Computed values

Calculations on Ba1 Nb2 O6 in R3m with r2SCAN meta-GGA yield a lowest principal piezoelectric d coefficient (E ∥ polar axis) of 5.0 pC/N and a maximum thickness-shear electromechanical coupling coefficient k² of 92.5 %.
With r2SCAN meta-GGA, we obtain for Ba3 O10 Zn7 in Cmc21 a lowest principal piezoelectric d coefficient (E ∥ polar axis) of -35.6 pC/N, a maximum thickness-shear electromechanical coupling coefficient k² of 55.1 %, a maximum effective transverse piezoelectric coefficient e31,f of 4.40 C/m² and a highest thin-film figure of merit for energy harvesting (e31,f²/ε) of 77.5 GPa.
With r2SCAN meta-GGA, we obtain for Al2 Ga1 Li1 O5 in Ima2 a lowest principal piezoelectric d coefficient (E ∥ polar axis) of -2.1 pC/N, a largest shear component of the piezoelectric tensor dij of 20.1 pC/N and a maximum thickness-shear electromechanical coupling coefficient k² of 11.9 %.
Calculations on Ca1 Li1 O4 P1 in P31c with DFT (PBEsol) yield a lowest principal piezoelectric d coefficient (E ∥ polar axis) of 0.1 pC/N, a maximum thickness-shear electromechanical coupling coefficient k² of 14.7 %, a maximum effective transverse piezoelectric coefficient e31,f of 0.91 C/m² and a highest thin-film figure of merit for energy harvesting (e31,f²/ε) of 8.3 GPa.
Calculations on B3 Be1 Cs1 O6 in Pna21 with r2SCAN meta-GGA yield a lowest principal piezoelectric d coefficient (E ∥ polar axis) of -9.9 pC/N, a maximum thickness-shear electromechanical coupling coefficient k² of 2.5 %, a maximum effective transverse piezoelectric coefficient e31,f of 0.36 C/m² and a highest thin-film figure of merit for energy harvesting (e31,f²/ε) of 3.1 GPa.
With r2SCAN meta-GGA, we obtain for K1 Na5 O8 P2 in P21 a lowest principal piezoelectric d coefficient (E ∥ polar axis) of -12.3 pC/N, a maximum thickness-shear electromechanical coupling coefficient k² of 15.0 %, a maximum effective transverse piezoelectric coefficient e31,f of 0.63 C/m² and a highest thin-film figure of merit for energy harvesting (e31,f²/ε) of 8.4 GPa.
Calculations on As1 K1 Mg1 O4 in P63 with r2SCAN meta-GGA yield a lowest principal piezoelectric d coefficient (E ∥ polar axis) of -2.2 pC/N, a maximum thickness-shear electromechanical coupling coefficient k² of 3.8 %, a maximum effective transverse piezoelectric coefficient e31,f of 0.30 C/m² and a highest thin-film figure of merit for energy harvesting (e31,f²/ε) of 1.4 GPa.
With DFT (PBEsol), we obtain for Hf1 N2 Zn1 in Pmc21 a lowest principal piezoelectric d coefficient (E ∥ polar axis) of -15.6 pC/N, a maximum thickness-shear electromechanical coupling coefficient k² of 22.1 %, a maximum effective transverse piezoelectric coefficient e31,f of 1.87 C/m² and a highest thin-film figure of merit for energy harvesting (e31,f²/ε) of 24.7 GPa.